When RuO4 adsorbed on a full inhibitor layer of pivalic acid (bound by tBuCOOH + OH* → C5H9O2* + H2O; 0.7 per nm²) on methylated a-SiO₂ (SiOCH model) with 2.8 Si-CH₃ and 1.4 OH per nm² (cell footprint 1.45 nm², gas pressure set to 10 Pa) is calculated with transition-state theory on ωB97M-V//r²SCAN+rVV10 (remark: not checked against measurements; one patch of a glass that a learned potential made; the slab may have a lower form; with estimated vibrations), the base-10 logarithm of the equilibrium fractional coverage of the intact adsorbate at 250 °C, without reactions is -6.4.